Simulation summary

Compound, Space group, Theory, Result
La4O4TeS, Cmmm, DFT (r2SCAN), lowest optical phonon at the zone centre (negative if imaginary) 47.79 cm⁻¹; mean electronic relative permittivity 5.651; long-wavelength refractive index (mean over directions) 2.377
AgCuAl, Fmmm, HSEsol, volume 15.2 Å³ per atom